Compound & Symmetry & Method & Result \\
\hline
CoFe₄Te₄ (cobalt iron telluride) & Pmm2, no. 25 & DFT-r2SCAN & density 6.58 g/cm³; cohesive energy 3.70 eV/atom \\
KNaSbAsF10 & P-1 & r2SCAN+rVV10 & density 3.47 g/cm³; energy above competing phases 30 meV/atom; cohesive energy 3.87 eV/atom \\
Ca₃B₂O₆ & R3̄c, no. 167 & DFT-r2SCAN & shear modulus 39 GPa; Young's modulus 103 GPa \\
La2Si3 & Cmcm & DFT-r2SCAN & bulk modulus 79 GPa \\